CuGe2O5 (P-1)
functional: MACE-MPA-0+D3(BJ) (machine-learned potential)
lowest optical phonon at the zone centre (negative if imaginary): 111.8 cm⁻¹

AgPdSn (F-43m)
functional: DFT-PBEsol
lowest optical phonon at the zone centre (negative if imaginary): 126.3 cm⁻¹

CsCuSe (P6$_3$/mmc)
functional: PET-MAD-S 1.6 (machine-learned potential)
lowest optical phonon at the zone centre (negative if imaginary): 45.67 cm⁻¹

Ca$_3$MgO (Pm-3m)
functional: HSEsol+SOC
lowest optical phonon at the zone centre (negative if imaginary): 156.7 cm⁻¹

TaGeW2Si2 (Amm2)
functional: PET-OMAD-S (machine-learned potential)
lowest optical phonon at the zone centre (negative if imaginary): -36.68 cm⁻¹

Mn$_5$GaAl$_4$ (P4/mmm)
functional: DFT-PBEsol
lowest optical phonon at the zone centre (negative if imaginary): 92.28 cm⁻¹

Au$_4$Mg$_3$ (Immm)
functional: DFT-PBEsol
lowest optical phonon at the zone centre (negative if imaginary): 54.82 cm⁻¹

Au$_2$GaAl$_2$ (Cmc2$_1$)
functional: DFT-PBEsol
lowest optical phonon at the zone centre (negative if imaginary): 25.71 cm⁻¹